Calculations on the loss of O⁻ from SbOBr$_{3}$ on gas-phase electron attachment to leave neutral SbBr$_{3}$ with B2GP-PLYP-D3(BJ)//ωB97X-D3(BJ) (remark: not checked against measurements) yield a 0 K thermochemical threshold energy of 1.01 eV. Calculations on electron-impact ion-pair formation from gas-phase InF(OH)$_{2}$ giving In(OH)$_{2}$⁺ and F⁻ with CCSD(T)//ωB97X-D3(BJ) (remark: not checked against measurements) yield a 0 K thermochemical threshold energy of 9.02 eV. With B2GP-PLYP-D3(BJ)//ωB97X-D3(BJ), we obtain for the loss of F⁻ from MoFCl$_{3}$ on gas-phase electron attachment to leave neutral MoCl$_{3}$ (remark: not checked against measurements) a 0 K thermochemical threshold energy of 1.30 eV. With CCSD(T)//ωB97X-D3(BJ), we obtain for the gas-phase ion-pair formation e⁻ + nOctSH → CH3CH2CH2CH2CH2CH2CH2CH2⁺ (rearranged) + SH⁻ + e⁻ (parent molecule: 1-octanethiol) (remark: not checked against measurements) a 0 K thermochemical threshold energy of 7.75 eV.